Q: What does rev-vdW-DF2 give for the reaction Ta(NH3)I4* → TaI4* + NH3* on N-terminated ε-TaN(10-11)?
A: The Ta-N distance in the transition state (breaking bond) is 3.25 Å, the magnitude of the transition state's imaginary frequency (rigid slab) is 147 cm-1, the net Bader charge on the adsorbate in the transition state is -0.37 e and the zero-point correction to the forward barrier is -0.07 eV.